Q: What does DFT (r2SCAN) give for Co2Pd6Ni [Fmmm, no. 69]?
A: The magnetization M is 0.77 μ_B/atom.

Q: What does MGGAC give for Hf2S3Se [Pm, no. 6] (remark: doubtful)?
A: The conduction-band effective mass is 0.62 m_e.

Q: What does DFT-PBEsol give for a (11-20)-oriented Ni3AuSn6 surface [R-3m, no. 166] (4.3 Å slab)?
A: The specific surface energy is 0.90 J/m².

Task: estimate the r²SCAN+rVV10+SOC result for Pb replacing Ru (Pb_Ru) in CsCl-type TiRu (12.5% Pb-doped).
Answer: DOS near E_F (about ±0.4 eV) 0.636 states/eV per atom

Q: What does optB88-vdW give for a (001)-oriented Sc2ZnN surface [Cmcm, no. 63] (6.6 Å slab)?
A: The WF is 2.95 eV.

Q: What does r²SCAN+SOC give for Au4AgCu2Sn5 [P3m1, no. 156]?
A: The DOS near E_F (about ±0.4 eV) is 0.368 states/eV per atom.

Q: What does DFT (r2SCAN) give for HfTiIr2Co2Zn2 [P-4m2, no. 115]?
A: The DOS near E_F (about ±0.4 eV) is 0.308 states/eV per atom.

Task: estimate the r²SCAN+D3(BJ) result for Bi replacing Mo (Bi_Mo) (next to 5 S and 1 Se) in Mo2V2S7Se [P1, no. 1] (1 out of 4).
Answer: lattice parameter a 3.282 Å, b-axis lattice constant 5.673 Å, unit-cell edge length c 12.54 Å, ⟨d⟩ from the doped site to its 6 NNs 2.646 Å and volumetric strain based on volume per atom 5.795 %

Q: What does DFT (r2SCAN) give for Mg6Zn2S3O2SeTe2 [Pmm2]?
A: The theoretical E_g is 0.17 eV.

Q: What does MEAM (force field) give for the (0001) surface of D024 TiPt3 [P63/mmc] (15.7 Å film)?
A: The specific surface energy is 2.21 J/m².

Task: estimate the DFT (r2SCAN) result for SrAs2S4 [P1, no. 1].
Answer: theoretical E_g 1.64 eV

Task: estimate the r²SCAN+D3(BJ) result for 4H-NbSe2 [P-6m2, no. 187].
Answer: DOS near E_F (about ±0.4 eV) 0.722 states/eV per atom

Task: estimate the hybrid DFT (HSE06) result for a (100)-oriented RuCo2Ni3Al6 surface [P2/m, no. 10] (18.1 Å slab).
Answer: DOS near E_F (about ±0.2 eV) 0.239 states/eV per atom, spin polarization near the Fermi level 10.75 % and maximum atom-resolved spin moment 1.717 Bohr magnetons

Task: estimate the DFT (r2SCAN) result for a (11-20)-oriented YNi2CuGa4 surface [R-3m, no. 166] (10.1 Å slab).
Answer: mean nearest-neighbor separation 2.471 Å, separation of the film's two opposite outermost atomic planes 8.378 Å and minimum atomic pair distance r_min 2.327 Å

Task: estimate the DFT-PBEsol result for Sn replacing As (Sn_As) (9-fold site) in SrRh6As4 [P-6m2, no. 187] (1 out of 12).
Answer: DOS near E_F (about ±0.4 eV) 0.483 states/eV per atom

Task: estimate the DFT (r2SCAN) result for a neutral Co vacancy in MnRuCoSi [F-43m] (32-atom cell, from the pure elements) (remark: doubtful).
Answer: formation energy E_f 1.59 eV

Task: estimate the hybrid DFT (HSE06) result for a (100)-oriented HfPd4In3 surface [I4/mmm, no. 139] (9.3 Å slab) (remark: doubtful: it includes the strain energy of another functional's geometry).
Answer: specific surface energy 1.14 J/m²

Q: What does PET-OMat-S (machine-learned potential) give for InBP2 [P3m1, no. 156]?
A: The mean atomic volume is 18.1 Å^3/atom.

Task: estimate the hybrid DFT (HSE06) result for neutral Al on the N site (Al_N) in Y9Al3N2 [P-3m1, no. 164] (28-atom host supercell).
Answer: DOS near E_F (about ±0.4 eV) 0.547 states/eV per atom

Task: estimate the hybrid DFT (HSE06) result for the (010) surface of RbSr2TaO5 [Immm] (6.2 Å film).
Answer: electron affinity χ 2.18 eV

Q: What does DFT (LDA) give for As replacing S (As_S) (3-fold site) in LaCuS2 [P21/c, no. 14] (1 out of 16)?
A: The theoretical largest E_g near the Fermi energy is 0.853 eV and the theoretical energy gap between occupied and unoccupied states is 0.000 eV.

Task: estimate the hybrid DFT (HSE06) result for a (100)-oriented HgZnS2 surface [Pna21, no. 33] (10.2 Å slab).
Answer: theoretical minimum direct energy gap 2.136 eV

Q: What does DFT (LDA) give for Zr6NiSi5 [Amm2, no. 38] (intermediate defect pair) (remark: doubtful: it includes the strain energy of another functional's geometry)?
A: The E_int of the pair (< 0 for attraction) is 0.387 eV.

Task: estimate the SCAN result for a neutral Sb-on-P antisite (site 3 of 3) in Al2B2P3Sb [R3m] (32-atom cell, from the pure elements) (remark: doubtful: it includes the strain energy of another functional's geometry).
Answer: formation energy E_f 0.58 eV